Computed values

[rVV10] Co2AlGe2, (0001) film, about 9 Å thick (on the ordered crystal's own axes): vacuum work function = 4.76 eV